Calculations on the electron-induced breakup of a free SeO$_{2}$Cl$_{2}$ molecule into structurally rearranged SeO$_{2}$Cl⁺, a neutral chlorine atom and 2 outgoing electrons with B2GP-PLYP-D3(BJ)//ωB97X-D3(BJ) (remark: not checked against measurements) yield a 0 K thermochemical limit for the reaction of 11.56 eV.
Calculations on the gas-phase dissociative electron attachment e⁻ + HMe-amd → CH3NHC(CH3)NCH2⁻ + H (parent molecule: N,N'-dimethylacetamidine) with PBE0-D3(BJ)//ωB97X-D3(BJ) (remark: not checked against measurements) yield a 0 K thermochemical limit for the reaction of 3.48 eV.
Calculations on the gas-phase dissociative electron attachment e⁻ + C6F14 → n-C3F7⁻ + n-C3F7 (parent molecule: perfluorohexane) with ωB97M-V//ωB97X-D3(BJ) (remark: not checked against measurements) yield a 0 K thermochemical limit for the reaction of 1.61 eV.
Calculations on the gas-phase ion-pair formation e⁻ + dmbd → CH3C(CH2)C(CH2)2⁺ + H⁻ + e⁻ (parent molecule: 2,3-dimethyl-1,3-butadiene) with r²SCAN-D4//ωB97X-D3(BJ) (remark: not checked against measurements) yield a 0 K thermochemical limit for the reaction of 10.87 eV.
With r²SCAN-D4//ωB97X-D3(BJ), we obtain for the gas-phase dissociative electron attachment e⁻ + Rh(acac)(C2H4)2 → Rh(C2H4)2 + acac⁻ (acac: acetylacetonato) (remark: not checked against measurements) a 0 K thermochemical limit for the reaction of 1.19 eV.
With r²SCAN-D4//ωB97X-D3(BJ), we obtain for the gas-phase ion-pair formation e⁻ + FeF(CO)3 → FeF(CO)2⁻ + CO⁺ + e⁻ (remark: not checked against measurements; a ground state's spin is unsure) a 0 K thermochemical limit for the reaction of 12.63 eV.
With ωB97M-V//ωB97X-D3(BJ), we obtain for the gas-phase dissociative electron attachment e⁻ + n-C3F7OCH3 → CH3OCFCF2CF3 + F⁻ (parent molecule: heptafluoropropyl methyl ether) (remark: not checked against measurements) a 0 K thermochemical limit for the reaction of 1.84 eV.
With B2GP-PLYP-D3(BJ)//ωB97X-D3(BJ), we obtain for the gas-phase ion-pair formation e⁻ + Ge(allyl)Cl3 → Ge(allyl)Cl2⁺ + Cl⁻ + e⁻ (remark: not checked against measurements) a 0 K thermochemical limit for the reaction of 7.92 eV.